Computed values

| compound | system | theory | remark | result |
|---|---|---|---|---|
| β-Si3N4(0001) with OH and NH coverages of 6.0 and 6.0 nm⁻² | etch step (*N)2(*NH)Si(OH) + HF(g) → (*N)2SiF(OH)···*NH2 (HF adding across the Si-N back bond (to *NH)), 1.50 nm² cell | r2SCAN+rVV10 | not checked against measurements; the surface is metastable, as it has a lower form | ΔE_ads prior to reaction (< 0 when bound) -0.59 eV; product energy minus the sum of the isolated reactant energies 0.31 eV |
| aqueous cleavage of the Si-O bond of Si(OH)3-OB(OH)3⁻ (a cluster model of borosilicate glass) by water (helped by H3PO4) | 3 further explicit waters, etchant at 1 mol/L, associative path | ωB97M-V/C-PCM//B3LYP-D4 | this method missed its lab check | ΔG of the reactant complex vs. separated reactants (25 °C) -30.3 kJ/mol; ΔG at 25 °C from the separated reactants to the first transition state (Si–O bond formation with hydrogen transfer) 28.3 kJ/mol; G(first intermediate, adduct) − G(separated reactants) at 25 °C 30.3 kJ/mol; free energy at 25 °C of the second activated complex (2 hydrogen transfers) relative to the sum of the individual reactant free energies 57.2 kJ/mol; Gibbs energy ΔG of the 2nd intermediate (addition complex) relative to the infinitely separated reactants at 25 °C 33.6 kJ/mol; G_rel of the 3rd TS (Si-O bond-breaking step, T = 25 °C, zero at isolated reactants) 33.8 kJ/mol |